First-principles data

Compound  System  Theory  Remark  ¹⁷O C_Q [MHz]
InGaZnO4 in the amorphous phase  O atom (bonded to 2 In and 2 Zn at 1.91 to 2.28 Å), quenched sample no. 6, free of defects  r2SCAN with semicore states  such values missed their lab check; a learned potential made the glass  -2.74